## interstitial carbon near the 4H-SiC(11$\bar{2}$0)/SiO$_{2}$ interface, 0.9 Å into the amorphous SiO2 from interface 1, bonded to 1 C + 1 O at charge +2, bonded to 1 O at charge -2
TASK results
remark: one site in one model; includes a wider rearrangement of the stack; the defect moves or rebonds away from this site; not converged with the cell's size; its depth differs with its charge; the same calculation in HSE06 missed its lab check
0/-2 trap level above the valence band edge of 4H-SiC: 2.53 eV